{"compound": "Br2ClHRb4", "space_group": "P2/m", "system": "ε = -3% along [001], all other strain components zero", "method": "GGA-PBEsol", "remark": "without LO-TO splitting", "highest phonon wavenumber at q = 0 (without LO–TO splitting) [cm^-1]": 487}
{"compound": "intermetallic La5Ag", "space_group": "P4/mmm", "method": "HSE", "bulk modulus [GPa]": 26}
{"compound": "LaTiCu2Ga", "space_group": "I-4m2", "method": "GGA-PBEsol", "ΔE_f [eV/atom]": -0.25}
{"compound": "lithium zinc germanide (LiZnGe)", "space_group": "F-43m", "method": "GGA-PBEsol", "density of states within about 0.2 eV of the Fermi energy [states/eV per atom]": 0.353, "average v_F [10⁵ m/s]": 10.85, "polycrystalline shear modulus in the Voigt-Reuss-Hill approximation [GPa]": 5.05, "E_VRH [GPa]": 14.65, "C11 [GPa]": 55.19, "C12 [GPa]": 47.38}
{"compound": "CoGe4Hf2TiV4", "space_group": "Amm2", "system": "at a pressure of 15 GPa", "method": "HSE", "V/N [A^3/atom]": 14.2}
{"compound": "potassium rubidium thallium iodide (KRbTlI3)", "space_group": "C2/c", "method": "r²SCAN", "V/N [A^3/atom]": 46.3}
{"compound": "TiSiO4", "space_group": "I41/a", "method": "GGA-PBEsol", "remark": "without LO-TO splitting", "highest phonon wavenumber at q = 0 (without LO–TO splitting) [cm^-1]": 890}
{"compound": "Ag2KPTe4", "space_group": "I-42m", "method": "HSE", "computed band-gap energy [eV]": 0.94}
{"compound": "ordered W0.5Mo0.5", "space_group": "P21/m", "method": "HSE", "V/N [A^3/atom]": 15.6}
{"compound": "HfPt2Si2", "space_group": "I4/mmm", "method": "SCAN", "remark": "doubtful: it includes the strain energy of another functional's geometry", "ΔE_f [eV/atom]": -0.85}
{"compound": "ordered Nb0.5Ta0.5Al", "space_group": "Cmmm", "method": "SevenNet-0 (machine-learned potential)", "ΔE_f [eV/atom]": -0.33}
{"compound": "CdInSbSe", "space_group": "R3m", "system": "in the unit cell of CdInAsSe", "method": "TASK", "computed band-gap energy [eV]": 0.85}
{"compound": "Cl5Cs2STa", "space_group": "I4mm", "method": "GGA-PBEsol", "ε_s": 6.8}
{"compound": "ordered In0.4Al0.6Sb", "space_group": "R-3m", "method": "MGGAC", "density of states within about 0.2 eV of the Fermi energy [states/eV per atom]": 0.558}
{"compound": "Mo3S6Te2Ti", "space_group": "P3m1", "method": "rVV10", "V/N [A^3/atom]": 20.5}
{"compound": "ordered ZnS0.25Se0.25Te0.5", "space_group": "P3m1", "method": "SevenNet-l3i5 (machine-learned potential)", "bulk modulus [GPa]": 50}
{"compound": "intermetallic BaPt3", "space_group": "R-3m", "method": "GGA-PBEsol", "bulk modulus [GPa]": 88}
{"compound": "tantalum tungsten molybdenum phosphide (TaWMoP3)", "space_group": "R3", "method": "HSE", "V/N [A^3/atom]": 14.6}
{"compound": "intermetallic Ti4Co3Cu", "space_group": "Pmmm", "method": "TPSS", "density of states within about 0.2 eV of the Fermi energy [states/eV per atom]": 0.859, "spin polarization near the Fermi level [%]": 46.20, "highest spin magnetic moment among all atomic sites [μB]": 0.985}
{"compound": "intermetallic CdY2Ag", "space_group": "P4/mmm", "system": "+2.4% equibiaxial strain in (001)", "method": "WC", "remark": "without LO-TO splitting", "highest phonon wavenumber at q = 0 (without LO–TO splitting) [cm^-1]": 154}
{"compound": "1T-SnSe2", "space_group": "P-3m1", "system": "+1.5% uniaxial strain along [11-20]", "method": "DFT-LDA", "E_strained − E_unstrained [meV per atom]": 1.579, "σ_uniaxial (tensile > 0) [GPa]": 1.353}
{"compound": "As2BIn4PSb2", "space_group": "Cm", "system": "-0.8% equibiaxial strain in (001)", "method": "GGA-PBEsol", "E_strained − E_unstrained [meV per atom]": 1.089, "avg. in-plane stress (+ = tension) [GPa]": -0.832}
{"compound": "intermetallic LiNbIrIn", "space_group": "F-43m", "method": "GGA-PBEsol", "lowest zone-center optical phonon frequency (negative if imaginary) [cm^-1]": 170.5, "birefringence (n_e − n_o)": 0.000}
{"compound": "intermetallic RuCo2Ga", "space_group": "Fm-3m", "method": "r²SCAN", "density of states within about 0.2 eV of the Fermi energy [states/eV per atom]": 0.262, "average v_F [10⁵ m/s]": 7.462, "spin polarization near the Fermi level [%]": 37.60, "highest spin magnetic moment among all atomic sites [μB]": 1.702}